SCAN run on cotunnite-type barium hydride, (100) face, 9.9 Å film finished: computed band-gap energy = 3.20 eV
PET-MAD-S 1.6 (machine-learned potential) run on IrWO5 in Pm, #6 finished: volume per atom = 13.0 Å^3/atom
r2SCAN run on TaWMoP3 in P3m1, (11-20) surface, 8.1 Å film finished: DOS within ~0.2 eV of EF = 0.668 states/eV per atom
PBEsol run on MgZn2Cd3O6 in C2, #5 finished: heat of formation = -1.43 eV/atom
PBE run on ZnPb in Pm-3m, (110) surface, 15.5 Å film finished: avg. NN distance rNN = 3.118 Å, z_max − z_min of the slab's atomic positions = 12.98 Å, smallest interatomic separation = 3.053 Å
HSE06 run on GaAlAs2 in Pmn21, #31, (100) face, 8.1 Å film finished: computed minimum direct energy gap = 2.425 eV
PBE run on indium monosulfide, 2D form finished: ionization potential = 6.36 eV
WC run on orthorhombic ruthenium diboride, neutral boron interstitial (B_i), 24-atom cell, B-rich (remark: doubtful: it includes the strain energy of another functional's geometry) finished: E_form = 2.76 eV
PBE run on hcp palladium in P63/mmc, #194, (0001) face, 13.7 Å film finished: electron work function = 5.28 eV [experiment: Pd (Fm-3m): work function 4.99 eV (Richardson value, thermionic emission)]
RPBE run on diamond-cubic Ge in Fd-3m, (110) surface, 4.0 Å film, hydrogen-capped finished: excess energy per unit surface area vs. the bulk and free H2 molecules = 0.329 J/m²
PBE run on Pt2GeSi in Pmc21, #26, (010) face, 12.0 Å film finished: electron work function = 4.52 eV
PBEsol run on Cu3Al in P21/m, (010) surface, 4.0 Å film finished: avg. NN distance rNN = 2.459 Å, z_max − z_min of the slab's atomic positions = 2.887 Å, smallest interatomic separation = 2.449 Å
r2SCAN run on Mo2CoS4 in C2/m, #12, (110) face, 9.2 Å film finished: surface energy = 1.04 J/m²
LDA run on RhSb3 in Im-3, (110) surface, 16.3 Å film finished: electron work function = 4.77 eV
PBEsol run on ZnAl2S4 in Fd-3m finished: computed band-gap energy = 2.38 eV [experiment: band gap 3.42 eV (spinel)]
r2SCAN+D3(BJ) run on Sn2S3Se in C2/m, #12 finished: hole effective mass mh* harmonically averaged over directions = 0.470 m0